| crystal | symmetry | case | method | work of adhesion to GaN(10−10) (r2SCAN) [J/m2] |
|---|---|---|---|---|
| Ni2BeZn | P4/mmm | partner: GaN(10-10), face: (1 0 0) | r²SCAN | 2.59 |